Calculated properties

monoclinic hafnium dioxide, oxygen-site bromine, on the O site with 3 Hf neighbours at a mean 2.08 Å, net spin 1 μB at charge +2 and 0 μB at charge +1
functional: DD-r²SCAN
remark: it has rearranged away from the named sites; one charge is never the lowest (negative U); such values missed their lab check
relaxation energy in charge state +2, from the equilibrium geometry of charge state +1: 1.19 eV
S_HR in charge state +2, from the geometry of charge state +1: 44
effective harmonic phonon energy of the q = +2 potential energy curve in the +2/+1 configuration coordinate diagram: 22 meV
relaxation energy in charge state +1, from the equilibrium geometry of charge state +2: 1.47 eV
S_HR in charge state +1, from the geometry of charge state +2: 54
effective harmonic phonon energy of the q = +1 potential energy curve in the +2/+1 configuration coordinate diagram: 23 meV